Calculated properties

Within HSE06@PBE, the (11-20) surface of SrBi2O6 (P-31m) (8.4 Å film) is found to have an electron affinity of 5.95 eV.
A sheet of ScSCl (Pmmn) (2 layers) was studied in r²SCAN+D3(BJ), where its electron affinity equals 4.63 eV.
A (101̄0)-cut slab of Cs₂LaAgI₆ (thickness ~7 Å, Br replacing the outermost I atoms) was studied in SG4, where its electron affinity equals 2.08 eV.
Within hybrid DFT (HSE06), a (001)-oriented surface of NaHF₂ (Pnnm) (thickness t = 8.6 Å) is found to have an electron affinity of 1.01 eV.
Within r²SCAN+D4+SOC, a (112̄0)-oriented surface of In₅N₄P (R3m) (thickness t = 5.4 Å) is found to have an electron affinity of 4.52 eV.
A 2D sheet of InGa₃Se₃S was studied in hybrid DFT (HSE06), where its electron affinity equals 3.78 eV.
Within DFT (PBEsol), the (010) surface of BaC2 (C2/c) (4.7 Å film) is found to have an electron affinity of 1.57 eV.
Within AM05, the (101) surface of scheelite-type CaMoO4 (I41/a) (14.2 Å film) is found to have an electron affinity of 2.21 eV.
A (001)-oriented surface of GdNbO₄ (P2/c) (thickness t = 10.6 Å) was studied in HSE03, where its electron affinity equals 3.20 eV.
A (010)-oriented surface of SrZn₂F₆ (C2/m) (thickness t = 4.0 Å) was studied in hybrid DFT (HSE06), where its electron affinity equals 2.52 eV.
A 2D sheet of ZrMoSe₄ (Cm) (2L) was studied in DFT (r2SCAN) (remark: doubtful), where its electron affinity equals 5.71 eV.
Within hybrid DFT (HSE06), a (110)-oriented surface of SrV₃O₈ (C2/m) (thickness t = 14.0 Å) is found to have an electron affinity of 4.07 eV.
A (110)-oriented surface of Cd₂Mn₃O₈ (C2/m) (thickness t = 10.0 Å) was studied in DFT (r2SCAN) (remark: not the ground state), where its electron affinity equals 4.71 eV.
A (010)-oriented surface of K₂AuCoO₄ (Amm2) (thickness t = 8.8 Å) was studied in hybrid DFT (HSE06), where its electron affinity equals 1.59 eV.
Within r²SCAN+rVV10, a (110)-oriented surface of elpasolite K₂NaCrF₆ (thickness t = 11.7 Å) is found to have an electron affinity of 2.23 eV.
A (110)-oriented surface of MnGe₄Se₅ (I4) (thickness t = 12.3 Å) was studied in hybrid DFT (HSE06), where its electron affinity equals 3.53 eV.